DFT results

Calculations on the gas-phase silylation reaction HfCl4 + SiHCl3 → Hf(SiCl3)Cl3 + HCl with ωB97X-D3(BJ) yield an activation entropy ΔS‡ at 298 K and 1 bar for the singlet pathway from isolated reactants of -159.0 J/(mol K) and a ZPE contribution to ΔH‡ relative to the separated reactants on the singlet surface of -5.8 kJ mol⁻¹.
With ωB97X-D3(BJ), we obtain for the gas-phase ligand exchange HfCl4 + SiH(CH3)3 → HfHCl3 + SiCl(CH3)3 an activation entropy ΔS‡ at 298 K and 1 bar for the singlet pathway from isolated reactants of -163.6 J/(mol K) and a ZPE contribution to ΔH‡ relative to the separated reactants on the singlet surface of 3.9 kJ mol⁻¹.
Calculations on the gas-phase ligand-exchange reaction GeCl4 + Al(CH3)3 → GeCl3CH3 + Al(CH3)2Cl with ωB97X-D3(BJ) yield an activation entropy ΔS‡ at 298 K and 1 bar for the singlet pathway from isolated reactants of -180.7 J/(mol K) and a ZPE contribution to ΔH‡ relative to the separated reactants on the singlet surface of 8.5 kJ mol⁻¹.
With ωB97X-D3(BJ), we obtain for the gas-phase reaction Ir(Me-amd)(CO) + NH3 → IrH(Me-amd)(NH2)(CO) (Me-amd: N,N'-dimethylacetamidinate) an activation entropy ΔS‡ at 298 K and 1 bar for the singlet pathway from isolated reactants of -157.0 J/(mol K) and a ZPE contribution to ΔH‡ relative to the separated reactants on the singlet surface of -2.9 kJ mol⁻¹.
Calculations on the gas-phase reaction Mo(CO)5 + Si(OH)(CH3)(OSiH3)2 → MoH(OSi(CH3)(OSiH3)2)(CO)5 (second reactant: a molecular model of a silanol beside a methyl; surface modeled: a low-k organosilicate) with ωB97X-D3(BJ) yield an activation entropy ΔS‡ at 298 K and 1 bar for the singlet pathway from isolated reactants of -195.2 J/(mol K) and a ZPE contribution to ΔH‡ relative to the separated reactants on the singlet surface of -9.0 kJ mol⁻¹.
Calculations on the gas-phase protolysis Ir(C2H4)2Cp + CH3OH → Ir(C2H4)2(CH3O) + CpH with ωB97X-D3(BJ) yield an activation entropy ΔS‡ at 298 K and 1 bar for the singlet pathway from isolated reactants of -184.2 J/(mol K) and a ZPE contribution to ΔH‡ relative to the separated reactants on the singlet surface of -4.7 kJ mol⁻¹.
With ωB97X-D3(BJ), we obtain for the gas-phase reaction Ru(cyclo[CHCHCHCHN])(EtCp) + C6H5OH → Ru(OC6H5)(EtCp) + cyclo[CHCHCHCHNH] (second reactant: a molecular model of a phenolic hydroxyl; surface modeled: an oxidised carbon mask, or a resist) an activation entropy ΔS‡ at 298 K and 1 bar for the singlet pathway from isolated reactants of -180.3 J/(mol K) and a ZPE contribution to ΔH‡ relative to the separated reactants on the singlet surface of -9.7 kJ mol⁻¹.
With ωB97X-D3(BJ), we obtain for the gas-phase ligand exchange Nb(CH3)3Cl2 + Si2H6 → NbH(CH3)3Cl + SiH3SiH2Cl an activation entropy ΔS‡ at 298 K and 1 bar for the singlet pathway from isolated reactants of -171.7 J/(mol K) and a ZPE contribution to ΔH‡ relative to the separated reactants on the singlet surface of 9.2 kJ mol⁻¹.
With ωB97X-D3(BJ), we obtain for the gas-phase reaction Mo(cyclo[CH2CHCHCHCHCHCH])(CO)2 + SiH3OH → MoH(cyclo[CH2CHCHCHCHCHCH])(OSiH3)(CO)2 (second reactant: a molecular model of a lone silanol, in its smallest model; surface modeled: silica) an activation entropy ΔS‡ at 298 K and 1 bar for the singlet pathway from isolated reactants of -180.5 J/(mol K) and a ZPE contribution to ΔH‡ relative to the separated reactants on the singlet surface of -5.3 kJ mol⁻¹.
With ωB97X-D3(BJ), we obtain for the gas-phase abstraction Ru(CH2CHCHCH2)(PhEt) + Cl → Ru(cyclo[C(CHCH3)CHCHCHCHCH])(CH2CHCHCH2) + HCl (PhEt: ethylbenzene) a S(TS) − S(separated reactants) at 298 K and 1 bar on the doublet spin surface of -118.9 J/(mol K) and a zero-point energy of the doublet transition state relative to the separated reactants of -16.2 kJ mol⁻¹.
With ωB97X-D3(BJ), we obtain for the gas-phase silylation reaction Mo(N(CH3)2)4 + SiH4 → Mo(N(CH3)2)3(SiH3) + HN(CH3)2 a S(TS) − S(separated reactants) at 298 K and 1 bar on the triplet path of -121.5 J/(mol K) and a ZPE(TS) − ZPE(separated reactants) for the triplet channel of 0.3 kJ mol⁻¹.
With ωB97X-D3(BJ) (ωB97X-V for some structures), we obtain for the gas-phase oxygen transfer Ru(PhEt) + N2O → RuO(PhEt) + N2 (PhEt: ethylbenzene) an activation entropy ΔS‡ at 298 K and 1 bar for the singlet pathway from isolated reactants of -169.9 J/(mol K) and a ZPE contribution to ΔH‡ relative to the separated reactants on the singlet surface of 3.4 kJ mol⁻¹.
Calculations on the gas-phase abstraction Pt(MeCp)(CH3)3 + CH3 → Pt(MeCp)(CH2)(CH3)2 + CH4 with ωB97X-D3(BJ) yield a S(TS) − S(separated reactants) at 298 K and 1 bar on the doublet spin surface of -148.6 J/(mol K) and a zero-point energy of the doublet transition state relative to the separated reactants of -1.9 kJ mol⁻¹.
Calculations on the gas-phase reaction Hf(N(CH3)2)3Cp + SiH3NHSiH3 → Hf(N(SiH3)2)(N(CH3)2)2Cp + HN(CH3)2 (second reactant: a molecular model of an imide bridge; surface modeled: silicon nitride) with ωB97X-D3(BJ) yield an activation entropy ΔS‡ at 298 K and 1 bar for the singlet pathway from isolated reactants of -239.9 J/(mol K) and a ZPE contribution to ΔH‡ relative to the separated reactants on the singlet surface of 3.4 kJ mol⁻¹.
With ωB97X-D3(BJ), we obtain for the gas-phase silylation reaction HfCl4 + SiH4 → Hf(SiH3)Cl3 + HCl an activation entropy ΔS‡ at 298 K and 1 bar for the singlet pathway from isolated reactants of -122.2 J/(mol K) and a ZPE contribution to ΔH‡ relative to the separated reactants on the singlet surface of -3.0 kJ mol⁻¹.
Calculations on the gas-phase protolysis Ni(CH2CHCH2)Cp + HI → Ni(CH2CHCH2)I + CpH with ωB97X-D3(BJ) yield an activation entropy ΔS‡ at 298 K and 1 bar for the singlet pathway from isolated reactants of -150.5 J/(mol K) and a ZPE contribution to ΔH‡ relative to the separated reactants on the singlet surface of 1.5 kJ mol⁻¹.
With ωB97X-D3(BJ), we obtain for the gas-phase reaction CoCp(CO) + cyclo[NHSiH2NHSiH2] → CoH(cyclo[NSiH2NHSiH2])Cp(CO) (second reactant: a molecular model of a silazane ring of two Si; surface modeled: silicon nitride) (remark: a structure keeps a stray imaginary mode) a S(TS) − S(separated reactants) at 298 K and 1 bar on the triplet path of -155.8 J/(mol K) and a ZPE(TS) − ZPE(separated reactants) for the triplet channel of -12.1 kJ mol⁻¹.
Calculations on the gas-phase abstraction Ru(dmbd)(CO)3 + NH2 → Ru(CH3C(CH2)C(CH2)CH2)(CO)3 + NH3 (dmbd: 2,3-dimethylbutadiene) with ωB97X-D3(BJ) yield a S(TS) − S(separated reactants) at 298 K and 1 bar on the doublet spin surface of -143.2 J/(mol K) and a zero-point energy of the doublet transition state relative to the separated reactants of -2.6 kJ mol⁻¹.
Calculations on the gas-phase reaction MoOF4 + Si(CH3)(OSiH3)3 → MoO(CH3)F3 + SiF(OSiH3)3 (second reactant: a molecular model of a methyl; surface modeled: a low-k organosilicate) with ωB97X-D3(BJ) (ωB97X-V for some structures) (remark: another of the model's groups binds in the highest saddle, which may lie too low) yield an activation entropy ΔS‡ at 298 K and 1 bar for the singlet pathway from isolated reactants of -198.8 J/(mol K) and a ZPE contribution to ΔH‡ relative to the separated reactants on the singlet surface of 1.8 kJ mol⁻¹.
Calculations on the gas-phase reaction Si(CH3)3(NHSi(CH3)3) + cyclo[OSiH2OSiH2] → Si(CH3)3(NHSiH2OSiH2OSi(CH3)3) (second reactant: a molecular model of a siloxane ring of two Si; surface modeled: silica) with ωB97X-D3(BJ) yield an activation entropy ΔS‡ at 298 K and 1 bar for the singlet pathway from isolated reactants of -208.5 J/(mol K) and a ZPE contribution to ΔH‡ relative to the separated reactants on the singlet surface of 13.7 kJ mol⁻¹.
Calculations on the gas-phase oxidative addition Rh(C2H4)2(acac) + H2O → RhH(C2H4)2(acac)(OH) (acac: acetylacetonate) with ωB97X-D3(BJ) yield an activation entropy ΔS‡ at 298 K and 1 bar for the singlet pathway from isolated reactants of -146.6 J/(mol K) and a ZPE contribution to ΔH‡ relative to the separated reactants on the singlet surface of -4.1 kJ mol⁻¹.
Calculations on the gas-phase oxygen transfer Ir(MeCp) + N2O → IrO(MeCp) + N2 with ωB97X-D3(BJ) yield a S(TS) − S(separated reactants) at 298 K and 1 bar on the triplet path of -154.6 J/(mol K) and a ZPE(TS) − ZPE(separated reactants) for the triplet channel of -4.1 kJ mol⁻¹.
With ωB97X-D3(BJ), we obtain for the gas-phase reaction HF + cyclo[OSiH2OSiH2OSiH2OSiH2] → HOSiH2OSiH2OSiH2OSiH2F (second reactant: a molecular model of a siloxane ring of four Si; surface modeled: silica) an activation entropy ΔS‡ at 298 K and 1 bar for the singlet pathway from isolated reactants of -143.9 J/(mol K) and a ZPE contribution to ΔH‡ relative to the separated reactants on the singlet surface of 3.2 kJ mol⁻¹.
With ωB97X-D3(BJ), we obtain for the Rh(CO)4 + H2 abstraction channel of the gas-phase H + RhH(CO)4 reaction a S(TS) − S(separated reactants) at 298 K and 1 bar on the doublet spin surface of -80.9 J/(mol K) and a zero-point energy of the doublet transition state relative to the separated reactants of -0.4 kJ mol⁻¹.
Calculations on the gas-phase addition WOF4 + N2H4 → W(NH2NH)(OH)F4 with ωB97X-D3(BJ) yield an activation entropy ΔS‡ at 298 K and 1 bar for the singlet pathway from isolated reactants of -183.0 J/(mol K) and a ZPE contribution to ΔH‡ relative to the separated reactants on the singlet surface of -2.3 kJ mol⁻¹.
Calculations on the gas-phase abstraction Ir(EtCp)(cod) + H → Ir(cyclo[C(CH2CH2)CHCHCHCH])(cod) + H2 (cod: 1,5-cyclooctadiene) with ωB97X-D3(BJ) yield a S(TS) − S(separated reactants) at 298 K and 1 bar on the doublet spin surface of -98.3 J/(mol K) and a zero-point energy of the doublet transition state relative to the separated reactants of -6.4 kJ mol⁻¹.
Calculations on the gas-phase oxidative addition MoCp2 + H2O → MoHCp2(OH) with ωB97X-D3(BJ) yield an activation entropy ΔS‡ at 298 K and 1 bar for the singlet pathway from isolated reactants of -169.0 J/(mol K) and a ZPE contribution to ΔH‡ relative to the separated reactants on the singlet surface of 3.9 kJ mol⁻¹.
Calculations on the gas-phase reaction Si(CH3)3(N(CH3)2) + Si(OH)3(Si(OH)3) → Si(CH3)3(Si(OH)3) + Si(OH)3(N(CH3)2) (second reactant: a molecular model of an oxygen vacancy, which is an Si-Si bond; surface modeled: silica) with ωB97X-D3(BJ) yield an activation entropy ΔS‡ at 298 K and 1 bar for the singlet pathway from isolated reactants of -247.9 J/(mol K) and a ZPE contribution to ΔH‡ relative to the separated reactants on the singlet surface of 15.8 kJ mol⁻¹.
With ωB97X-D3(BJ), we obtain for the gas-phase oxidative addition W(CO)5 + CH3CH2I → W(C2H5)I(CO)5 an activation entropy ΔS‡ at 298 K and 1 bar for the singlet pathway from isolated reactants of -171.9 J/(mol K) and a ZPE contribution to ΔH‡ relative to the separated reactants on the singlet surface of -0.4 kJ mol⁻¹.
Calculations on the gas-phase oxidative addition of Si2H6 to Pt(CH2CHCH2)2 to form Pt(CH2CHCH2)2(SiH3)2 with ωB97X-D3(BJ) yield an activation entropy ΔS‡ at 298 K and 1 bar for the singlet pathway from isolated reactants of -172.2 J/(mol K) and a ZPE contribution to ΔH‡ relative to the separated reactants on the singlet surface of 7.0 kJ mol⁻¹.
With ωB97X-D3(BJ), we obtain for the gas-phase reaction WF6 + SiH(OSiH3)3 → WHF5 + SiF(OSiH3)3 (second reactant: a molecular model of a hydride; surface modeled: silica) an activation entropy ΔS‡ at 298 K and 1 bar for the singlet pathway from isolated reactants of -173.6 J/(mol K) and a ZPE contribution to ΔH‡ relative to the separated reactants on the singlet surface of 5.5 kJ mol⁻¹.
With ωB97X-D3(BJ), we obtain for the gas-phase ligand exchange IrH(CO)4 + SiH2Cl2 → IrCl(CO)4 + SiH3Cl an activation entropy ΔS‡ at 298 K and 1 bar for the singlet pathway from isolated reactants of -154.9 J/(mol K) and a ZPE contribution to ΔH‡ relative to the separated reactants on the singlet surface of 1.0 kJ mol⁻¹.